{"compound": "TiV5Ir2", "space_group": "P-4m2", "method": "DFT (r2SCAN)", "unscreened intraband plasma energy [eV]": 3.85, "minimum unscreened ħω_p over polarizations [eV]": 3.72, "position of the lowest plasmon resonance [eV]": 10.87, "Q_LSP (−ε′/ε″) at 633 nm": 0.21, "solar energy absorption of an opaque layer [%]": 34, "VLT (10 nm film) [%]": 12}
{"compound": "BaMnPuO6", "space_group": "P-31c", "method": "DFT (r2SCAN)", "CBM effective mass [m_e]": 19.00}
{"compound": "Rb2SrI3Br", "space_group": "Immm", "method": "hybrid DFT (HSE06)", "calculated min. direct gap [eV]": 4.65, "calculated band gap with SOC [eV]": 4.35, "calculated SOC-corrected minimum direct gap [eV]": 4.35}
{"compound": "KSrHgBi", "space_group": "F-43m", "method": "r²SCAN+rVV10", "K–Bi nearest-neighbor distance [Å]": 3.52, "K–Hg nearest-neighbor distance [Å]": 3.52, "Sr–Hg nearest-neighbor distance [Å]": 3.52}
{"compound": "C14H8N6Ni2", "space_group": "C2/c", "method": "r²SCAN+rVV10", "in-plane effective mass of holes [m_e]": 40, "hole density-of-states effective mass [m_e]": 13, "valence-band effective DOS at 300 K [cm^-3]": 1.1e+21, "E(VB) − E(VB−1) in the spin channel of the valence-band maximum [eV]": 0.00, "depth of the opposite-spin valence-band top below the VBM [eV]": 0.08}
{"compound": "Cs3Sr2PaTe6", "space_group": "C2/m", "method": "r²SCAN+rVV10", "Te 5s-band center vs. VBM (occupied states) [eV]": -9.54, "number of 5p electrons per tellurium atom in filled states": 4.9, "Te 5p-band center vs. VBM (occupied states) [eV]": -0.97}
{"compound": "La2YAg6", "space_group": "P6/mmm", "method": "DFT (r2SCAN)", "Im ε_inter at ħω = 3 eV": 6.4, "Im ε_inter at ħω = 5 eV": 5.8}
{"compound": "Cs3Sb2Br6Cl3", "space_group": "P-3m1", "method": "r²SCAN+rVV10 shifted to the HSE06 gap", "calculated offset of the absorption onset above the band gap [eV]": 0.04, "direct-transition absorption onset at α = 10 × 10⁴ cm⁻¹ [eV]": 2.98, "direct optical absorption coefficient α at λ = 589 nm [per μm]": 0.00, "ideal solar cell efficiency for a 0.5 μm thick absorber with direct absorption only [%]": 10.2}